Computed values

Within LDA, Al4AsB4N4P3 [#187] (remark: doubtful: it includes the strain energy of another functional's geometry) is found to have a mixing energy relative to AlBNAs and AlBNP in the P-6m2 structure of -3.447 meV atom⁻¹.